First-principles data

Formula & Symmetry & System & Method & Remark & Result \\
\hline
SiO$_{2}$-covered Si$_{3}$N$_{4}$ & - & added Br atom (bonded to 1 Si at 2.20 Å; 3.1 Å into the amorphous Si3N4 from the interface) at a Si dangling bond (backed by three N) with added Br (charge 0; 2.6 Å into the amorphous Si3N4 from the interface) in a stack & HSE06 hybrid DFT & one small model of the interface & IAO partial charge on Br in the ground state -0.19 e \\
Al$_{3}$Cu$_{2}$ & P$\bar{3}$m1, #164 & freestanding 2-nm-thick (0001)-oriented thin film, 20 atomic layers, both faces Al-terminated and cut 0.95 Å above the next Cu layer & RPBE on rescaled r2SCAN geometries & run without spin, though it may be magnetic & Fermi-level DOS per atom 0.352 states/(eV atom) \\
the gas-phase dissociation Nb(O)H(OiPr)2⁻ → NbO(OiPr)2 + H⁻ & - & - & ωB97M-V//ωB97X-D3(BJ) & not checked against measurements & energy change on dissociation at 0 K 2.97 eV \\
m-HfO$_{2}$ & - & O monovacancy adjacent to a Zr dopant on a Hf site (VO–ZrHf), charge +1, spin 1/2, on the O site with 3 Hf at a mean 2.08 Å, about C1 symmetry, nucleus: Hf with 6 O at 2.03 to 2.16 Å, 4.1 Å from the atom with the most spin & HSE06 hybrid DFT & the isotropic part lacks core polarization & ¹⁷⁷Hf A-tensor eigenvalue of smallest magnitude 82.0 MHz; ¹⁷⁷Hf principal hyperfine coupling constant (middle by magnitude) 85.4 MHz; principal component of A(¹⁷⁷Hf) with the largest absolute value 108 MHz \\
amorphous In-Ga oxide (In:Ga = 1:5) & - & O atom (bonded to 3 Ga; 2.23 Å from the defect) at interstitial H (charge -1; as a hydroxyl; nearest metals Ga at 2.5 Å, In at 2.7 Å, Ga at 2.7 Å, Ga at 2.9 Å and Ga at 2.9 Å) & r2SCAN meta-GGA & such values missed their lab check; a learned potential made the glass; metals trap two of the electrons, and in HSE06 such forms are almost never as stable as charge +1 & ¹⁷O quadrupole coupling constant (C_Q) 4.27 MHz; asymmetry parameter of the nuclear quadrupole interaction 0.47 \\
supported Co_6 cluster on NH$_{2}$- and NH-covered β-Si$_{3}$N$_{4}$(10$\bar{1}$0) (4.5 and 4.5 per nm², respectively) & - & lowest form found, unreacted with the surface & rev-vdW-DF2 & the same calculation in r2SCAN+rVV10 missed its lab check; may include a change of the surface itself; an atom lies within the surface; rests on an intact structure that is metastable against reacting with the surface & binding energy of one atom to the rest of the adsorbed cluster, relative to an isolated adatom (positive if bound) 2.87 eV \\
bixbyite In$_{2}$O$_{3}$ & Ia$\bar{3}$, #206 & Ti dopant on an In site adjacent to a Si dopant on an In site (TiIn–SiIn), charge +2, C1 symmetry, local vibrational mode: the 4th highest of 5 found about its light atoms, mostly of atoms other than the defect's Si & r2SCAN meta-GGA & - & kinetic energy distribution (KED) fraction for the more weakly contributing of 2 O atoms located 1.69 Å from the defect Si 0.05; kinetic energy fraction of the mode localized on a Ti atom near the defect 0.03; fraction of the mode's kinetic energy on a nearby O atom (3rd largest contribution among 3 such atoms) 0.03 \\
short-circuited V(001)/PbZr$_{0.5}$Ti$_{0.5}$O$_{3}$(001)/V(001) capacitor with a tetragonal P4mm film & - & 17 cation planes thick, ending in PbO, ordered alloy, bcc V strained to fit the film, single domain, planes counted from the interface that the polarization points away from & r2SCAN+rVV10 & not checked against measurements; the electrode is strained by up to 5.3%; an interface reacted & out-of-plane component of the cation–anion relative polar displacement for cation layer 1 2.16 Å; out-of-plane component of the cation–anion relative polar displacement for cation layer 2 0.40 Å; out-of-plane component of the cation–anion relative polar displacement for cation layer 3 0.44 Å; out-of-plane component of the cation–anion relative polar displacement for cation layer 4 0.36 Å; out-of-plane component of the cation–anion relative polar displacement for cation layer 5 0.47 Å; out-of-plane component of the cation–anion relative polar displacement for cation layer 6 0.35 Å \\